Calculated properties

Compound  Space group  Method  Remark  Mixing energy relative to Ca3P2O8 and Ca3As2O8 in the R-3m structure [meV atom⁻¹]
Ca3AsPO8  R3m  PBEsol  doubtful: the cell and its end members may not have kept one structure  12.06